Computed values

Calculations on SrGaZr₂N₄ (Cmcm) with r²SCAN yield a states at the Fermi level per eV per atom of its element (Sr 4d) of 0.077, a states at the Fermi level per eV per atom of its element (Ga 4s) of 0.010, a states at the Fermi level per eV per atom of its element (Ga 4p) of 0.018, a states at the Fermi level per eV per atom of its element (Zr 4d) of 0.57 and a states at the Fermi level per eV per atom of its element (N 2p) of 0.059.
With r²SCAN, we obtain for HfZrCu (P4/mmm) a width of hyperbolic range of 0.00 eV and a mean interband ε2 from 800 to 2500 nm of 41.